Q: What does DFT (r2SCAN) give for a substitutional Si impurity at the Ge site (next to 1 Ni, 3 Ru and 5 Ti) in orthorhombic NiRuTi$_{2}$Ge$_{2}$ [Pmn2$_{1}$, orthorhombic] (1 of 8 replaced)?
A: The length of lattice vector a is 3.809 angstrom, the unit cell dimension b is 6.283 angstrom, the unit cell dimension c is 7.226 angstrom, the ⟨d$_{NN}$⟩ (dopant site, 9-fold coordination) is 2.522 angstrom and the atomic volume change ΔΩ/Ω$_{0}$ is -0.719 %.

Q: What does hybrid DFT (HSE06) give for Al2In3NAs3Sb [Cm]?
A: The computed VBM–CBM gap is 0.00 eV.

Q: What does DFT (r2SCAN) give for tetragonal Sc$_{4}$CNO$_{2}$ [I4/mmm, tetragonal]?
A: The D(E) averaged from about 0.2 eV below to about 0.2 eV above E$_{F}$ is 0.182 states/eV per atom.

Task: estimate the OFR2 result for rhombohedral NiRu$_{3}$La$_{2}$ [R$\bar{3}$m, rhombohedral].
Answer: D(E) averaged from about 0.4 eV below to about 0.4 eV above E$_{F}$ 0.931 states/eV per atom

Q: What does DFT (r2SCAN) give for the neutral N self-interstitial in monoclinic GaScY$_{6}$N$_{8}$ [P2/m, monoclinic] (32-atom supercell)?
A: The maximum change in position of a host atom is 0.600 angstrom.

Q: What does DFT (PBEsol) give for the (11-20) surface of SrInAlGe2 [P3m1] (8.7 Å film) (remark: doubtful: the gap is so narrow that the bands may be crossed or inverted)?
A: The computed lowest direct bandgap is 0.104 eV.

Task: estimate the DFT (PBEsol) result for the (1 1 0) facet of tetragonal Pd$_{3}$ZrSc$_{2}$ [P4/mmm, tetragonal] (9.1 Å thick layer).
Answer: D(E) averaged from about 0.2 eV below to about 0.2 eV above E$_{F}$ 0.815 states/eV per atom

Q: What does hybrid DFT (HSE06) give for the (1 0 0) facet of monoclinic MoW$_{4}$Nb [C2/m, monoclinic] (7.8 Å thick layer)?
A: The D(E) averaged from about 0.2 eV below to about 0.2 eV above E$_{F}$ is 0.586 states/eV per atom.

Q: What does r2SCAN+SOC give for tetragonal V$_{5}$Se$_{4}$ [I4/m, tetragonal]?
A: The D(E) averaged from about 0.2 eV below to about 0.2 eV above E$_{F}$ is 0.701 states/eV per atom.

Task: estimate the DFT (PBEsol) result for trigonal Pb$_{6}$AgZnLa$_{10}$ [P$\bar{3}$1m, trigonal].
Answer: transverse sound velocity v$_{t}$ of the polycrystalline aggregate 1.636 km/s and Θ$_{D}$ (elastic) 173.8 K

Task: estimate the DFT (r2SCAN) result for a neutral In-on-Ga antisite (site 2 of 3) in monoclinic Ga$_{3}$In$_{3}$Sc$_{2}$N$_{8}$ [Cm, monoclinic] (32-atom supercell).
Answer: computed largest E$_{g}$ near the Fermi energy 1.485 eV and computed energy gap between occupied and unoccupied states 1.485 eV

Task: estimate the DFT (PBEsol) result for a substitutional Cd impurity at the Zn site (site 4 of 4) in monoclinic Zn$_{4}$Hg$_{3}$Te$_{7}$ [Cm, monoclinic] (1 of 12 replaced).
Answer: energy of substitution -0.02 eV

Q: What does DFT (r2SCAN) give for a substitutional Mg impurity at the Nb site in A15 Nb$_{3}$Ge (x_Mg = 16.7%)?
A: The D(E) averaged from about 0.4 eV below to about 0.4 eV above E$_{F}$ is 0.656 states/eV per atom.

Q: What does DD-r2SCANH give for Ga2AlAs3 [R3]?
A: The computed largest E$_{g}$ near the Fermi energy is 1.648 eV and the computed energy gap between occupied and unoccupied states is 1.648 eV.

Task: estimate the AM05 result for monoclinic Hf$_{3}$Ba$_{2}$O$_{8}$ [C2/m, monoclinic].
Answer: computed VBM–CBM gap 4.20 eV

Task: estimate the r2SCAN+rVV10 result for a substitutional Mn impurity at the Ni site (site 2 of 4) in monoclinic Ni$_{7}$Sc$_{3}$P$_{4}$ [C2/m, monoclinic] (1 of 14 replaced) (remark: doubtful: it includes the strain energy of another functional's geometry).
Answer: energy of substitution 0.16 eV